{"compound": "LaTh2", "space_group": "No. 129", "method": "DFT (PBEsol)", "volumetric mass density [g cm⁻³]": 10.64, "D(EF) [per eV per atom]": 1.29}
{"compound": "CaSn", "space_group": "Cmcm", "method": "r2SCAN meta-GGA", "formation energy per atom [eV atom⁻¹]": -0.75, "expt.": "formation enthalpy -38 kcal/mol (298 K)"}
{"compound": "A15 Nb3Os", "space_group": "Pm-3n", "method": "r2SCAN meta-GGA", "r2SCAN resistivity of a square wire of width 8 nm at 300 K [uOhm cm]": 33.3}
{"compound": "NaTaMoO6", "space_group": "No. 8", "method": "r2SCAN, of the electrons alone, at long wavelengths", "linear birefringence": 0.270, "refractive index (RI)": 1.943}